Computed values

Compound & Space group & Theory & Lattice constant a [Å] & Lattice constant c [Å] & Density [g/cm³] & Mean distance to the nearest neighbour [Å] \\
\hline
Ni$_6$In$_2$BiSb & P$\bar{6}$m2 & r2SCAN & 4.205 & 10.34 & 9.575 & 2.506 \\